Q: What does DFT-r2SCAN give for MgHgPb2As3P (No. 1) (constrained to the MgHgSn2As3P lattice)?
A: The mean distance to the nearest neighbour is 2.546 Å and the mean distance from the Pb site to its 4 nearest neighbours is 2.653 Å.